Calculated properties

Compound, Space group, System, Theory, Remark, Result, measured
HfO2, Pca21, "C on O's site next to Ti on Hf's site, in its lowest form at each charge", r2SCAN, the pair may not be bound; its two charges lie on unlike sites or axes; not checked against measurements, (2−/3−) thermodynamic transition level above the valence band edge 4.38 eV; linear pressure coefficient of ε(-2/-3) − E_VBM 40 meV/GPa; pressure derivative of the (-2/-3) level depth below the conduction-band minimum -29 meV/GPa, -
4H-SiC, P63mc, "Ca on Si's site, on the quasi-cubic site of Si, net spin 1 μB at charge -1 and 0 μB at charge -2", HISS, this method missed its lab check, (−/2−) thermodynamic transition level above the valence band edge 1.87 eV; (−/2−) thermodynamic transition level below the conduction band edge 1.81 eV, -
2H-WSe2, -, Zr-for-W substitution (Zr_W), G₀W₀@r²SCAN + r²SCAN+rVV10 relaxation energies, less sure for a partly filled d or f shell; a lower state may be missing; not converged with the cell's size; not checked against measurements, (0/−) thermodynamic transition level above the valence band edge 0.32 eV, -
2H-MoS2, P63/mmc, interstitial Zn, HSE06, a lower state may be missing; this method missed its lab check, (2+/+) thermodynamic transition level above the valence band edge 0.58 eV; (2+/+) thermodynamic transition level below the conduction band edge 0.87 eV; (+/0) thermodynamic transition level above the valence band edge 0.90 eV; (+/0) thermodynamic transition level below the conduction band edge 0.55 eV, -
wurtzite GaN, -, "W in an interstitial position (W_i), net magnetization 2 μB (q = +2), 1 μB (q = +1), metastable geometry for q = +2", HISS, this method missed its lab check, (2+/+) thermodynamic transition level above the valence band edge 2.64 eV; (2+/+) thermodynamic transition level below the conduction band edge 1.42 eV, -
ordered InAs0.25P0.75, P-43m, "Ge-for-P substitution (Ge_P), atomically ordered alloy", HSE06, not converged with the cell's size; not checked against measurements, (0/−) thermodynamic transition level above the valence band edge 0.17 eV; (0/−) thermodynamic transition level below the conduction band edge 0.98 eV, -
rhombohedral YOF, R-3m, N-for-F substitution (N_F), HSE06, the host's gap may be too narrow, (3+/2+) thermodynamic transition level above the valence band edge 1.69 eV; (3+/2+) thermodynamic transition level below the conduction band edge 4.94 eV; (2+/+) thermodynamic transition level above the valence band edge 2.14 eV; (2+/+) thermodynamic transition level below the conduction band edge 4.49 eV; (+/−) thermodynamic transition level above the valence band edge 2.96 eV; (+/−) thermodynamic transition level below the conduction band edge 3.67 eV, -
diamond cubic Si, Fd-3m, "substitutional Tc (Tc_Si), charge-state-specific ground-state geometry", HSE06, -, (+/0) thermodynamic transition level above the valence band edge 0.03 eV; linear pressure coefficient of ε(+1/0) − E_VBM -12 meV/GPa; pressure derivative of the (+1/0) level depth below the conduction-band minimum -6 meV/GPa, "Si (Fd-3m): defect level below the conduction band 0.35 eV (for Tc, donor)"